Computed values

With DFT (r2SCAN), we obtain for Tl6WO12 [R-3] a magnetization M of 0.00 μ_B/atom.